DFT results

## SnBiTe3 in R3m, no. 160, (0001) facet
r²SCAN+rVV10 results
ΔE_ads(CO) with the XC functional of this run: -0.10 eV
ΔE_ads(COOH) with the XC functional of this run: 0.01 eV
ΔEad(CO) − ΔEad(COOH) (XC functional of this calculation): -0.11 eV